Calculated properties

With r2SCAN+rVV10, we obtain for the reaction O-H* + O-ZnEt* → (O)2Zn* + C2H6 (later ligand exchange; following O-H* + ZnEt2 → O-ZnEt* + C2H6; the grafted Zn is bonded to two O of the surface) on amorphous InGaZnO4 with 6.9 OH per nm² (1.16 nm² cell) (remark: may be largely strain; one patch of a glass that a learned potential made) a bond distance of the new Zn-O bond in the product state of 1.87 Å.

Calculations on the reaction O-H* + ZnEt2 → O-ZnEt* + C2H6 (first ligand exchange) on wurtzite-phase ZnO(0001) ALD starting surface with 5.6 bridging hydroxyls (OH) per nm² (1.08 nm² surface cell) with r2SCAN+rVV10 (remark: other bonds change too; the polar slab has an unscreened field) yield a bond distance of the new Zn-O bond in the product state of 1.88 Å.